First-principles data

We ran r2SCAN+rVV10 on the reaction Br* + H* → HBr(g) (recombinative desorption) at the two atoms of one dimer (Si-Br and Ge-H) on otherwise H-passivated Si(001)-2×1 surface (periodic surface cell, 2.36 nm²) and found that its ZPE(separated products) − ZPE(initial state) is -0.08 eV. We ran r2SCAN+rVV10 on the reaction GeH2(g) → GeH2* (addition to dangling bonds; the Ge atom bridges the two sites) at the two atoms of the upper terrace's last dimer (bare Si and bare Si) on otherwise H-covered Si(001)-2×1 with rebonded SB steps (4.73 nm² cell) and found that its zero-point energy correction to the reaction energy from the separated reactants to the product is 0.14 eV. We ran r2SCAN+rVV10 on the reaction SiHSiH3(g) + H* → SiH2(SiH3)* (insertion in a surface bond) at a surface Ge atom on H-covered Ge(111) (1.25 nm² cell) (remark: a structure isn't fully relaxed) and found that its zero-point energy correction to the reaction energy from the separated reactants to the product is 0.13 eV. When the etch step XeF2(g) → F (on 2 Mo) + XeF (on 2 Mo) (XeF2 breaking its Xe-F bond) on clean Mo(110) slab (1.12 nm^2 surface supercell) is calculated with r2SCAN+rVV10, the zero-point energy correction to the reaction energy, from separated reactants to product is -0.01 eV. When the reaction Hf(NMe2)4 → Hf(NMe2)3* + NMe2* (dissociative adsorption) on bare monoclinic HfO2(-111) (1.31 nm² cell) is calculated with r2SCAN+rVV10 (remark: other bonds change too), the zero-point energy correction to the reaction energy from the separated reactants to the product is -0.02 eV. When the reaction Cl* + H* → HCl(g) (recombinative desorption) at the two atoms of one dimer (Si-Cl and Si-H) on otherwise clean Si(001) 2×1 surface with one C atom in the nearest equivalent outermost-layer site not bonded to the site (periodic surface cell, 2.36 nm²) is calculated with r2SCAN+rVV10, the ZPE(separated products) − ZPE(initial state) is -0.08 eV. We ran r2SCAN+rVV10 on the reaction Y-O + H2O → Y-OH + H-O of one molecule with one Y-O bond in Y2Si2O7 (amorphous) (single 2.39 Å bond chosen for low ETS, 8 O around the attacked Y, 1 Si and 2 Y around the leaving O, whose other bonds make 92° and 112° with this one) (remark: a learned potential made the glass; other bonds change too; the molecule falls apart with no barrier) and found that its ZPE-corrected minus uncorrected reaction energy (both measured from the free gas and the empty glass) is 0.10 eV. We ran r2SCAN+rVV10 on the etch step (*O)3HfF + HF(g) + H2O(g) → (*O)2HfF2···*OH + H2O(g) (HF adding across the Hf-O back bond, with H2O as the proton's relay; Hf in place of the reacting Si atom) on α-cristobalite SiO2(101) surface with 4.9 single silanols/nm² (supercell cross-section 1.63 nm²) and found that its zero-point contribution to ΔE_rxn from separated reactants to separated products is 0.11 eV.